Compound	Case	Theory	Remark	Bond cleavage energy at 0 K [eV]
reaction Fe(C₆H₆)(C₄H₆)(g) → Fe(C₄H₆)(g) + C₆H₆(g)	ligand: butadiene	r2SCAN-D4//ωB97X-D3(BJ)	not checked against measurements; the double hybrid and the other functionals disagree	2.35